DFT results

bare Co(0001) slab, surface Co atom (bonded to 9 Co, and to As of the adsorbate; 0.1 Å above the adsorbate-free surface's top heavy atom) beside intact adsorbed AsH3, areal coverage of 1.19 per square nanometer | PBEsol ΔSCF on r2SCAN+rVV10 geometries (remark: its lab check passed, but had no case like this; at best metastable, as a reacted form is lower; about the mean of a spin-split line) | ΔE_B(Co 2p3/2) relative to the substrate line: -0.06 eV